## TiV3O8 (space group P2/m)
r2SCAN meta-GGA results
remark: doubtful: it includes the strain energy of another functional's geometry
E_form: -2.78 eV/atom

## SnSi3 (space group I-42d)
DFT (PBEsol) results
E_form: 0.25 eV/atom

## HfNi4P2 (space group P4_2/mnm)
DFT (PBEsol) results
E_form: -0.87 eV/atom

## Mg2ZnAs2P4 (space group P-42m)
DFT (PBEsol) results
remark: doubtful: it includes the strain energy of another functional's geometry
E_form: 0.02 eV/atom

## Ti2IrNiSi2 (space group Pmn2_1)
MACE-MPA-0 (machine-learned potential) results
E_form: -0.92 eV/atom

## Ag2CuSn (space group Pmmn)
DFT (PBE) results
E_form: 0.04 eV/atom

## VWGe2Si2 (space group Cmmm)
DFT (PBE) results
E_form: -0.19 eV/atom

## Ti2N2ClBr (space group R3m)
PET-OMat-S+D3(BJ) (machine-learned potential) results
E_form: -1.61 eV/atom

## Lu2CoRu5B4 (space group Cmmm)
DFT (PBEsol) results
E_form: -0.47 eV/atom

## Y2Sc2AlGaN6 (space group C2)
PET-OMat-S+D3(BJ) (machine-learned potential) results
E_form: -1.47 eV/atom

## In4Al2P3As3 (space group Cm)
PET-OMat-S+D3(BJ) (machine-learned potential) results
E_form: -0.26 eV/atom

## RuB2 (space group Pmmn)
DFT (PBEsol) results
E_form: -0.32 eV/atom